First-principles data

Task: estimate the HSE06 hybrid DFT result for Se_S in free-standing monolayer penta-PdS2 (remark: such sites, shapes and spins missed their lab check).
Answer: μ_spin, net, at charge 0 0.0 μ_B, d(Se–S) to the nearest neighbour at q = 0 2.22 angstrom and QB(Se) at q = 0 0.07 e

Task: estimate the HSE06 hybrid DFT result for O vacancy with added H near the amorphous SiO2/amorphous InGaZnO4 interface (d_int = 3.1 Å (in a-InGaZnO4, from interface #2)) (remark: one site in one model; the passivant doesn't stay bonded at the defect; its depth differs with its charge).
Answer: M_tot (spin) for charge state +2 1 μ_B, shortest bond distance from the H atom, to a neighbouring O, charge state +2 0.984 angstrom, intrinsic atomic orbital charge, H atom, q = +2 0.36 e and maximum Hirshfeld spin moment on a single atom (In), charge state +2 0.35 μ_B